Simulation summary

Crystal & Space group & Functional & Lowest optical phonon at the zone centre (negative if imaginary) [cm⁻¹] \\
\hline
Cs3CuS & P63/mmc & DFT (PBEsol) & -39.84 \\
Ti$_{3}$Ta$_{3}$Al$_{2}$C$_{4}$ & No. 164 & PET-OMat-S (machine-learned potential) & 53.45 \\
Ni$_{3}$Cu$_{3}$Al$_{2}$ & No. 166 & DFT (PBE) & 97.23 \\
Al2Ga2PAs3 & Pm & GFN1-xTB (tight binding) & 59.40 \\